With r2SCAN, we obtain for Na3PdH4 (Pmn21) an electrons per atom (filled shells, Pd 4d) of 9.3, a band centre from the Fermi level (filled shells, Pd 4d) of -4.05 eV, an electrons per atom (filled shells, H 1s) of 1.4 and a band centre from the Fermi level (filled shells, H 1s) of -5.12 eV.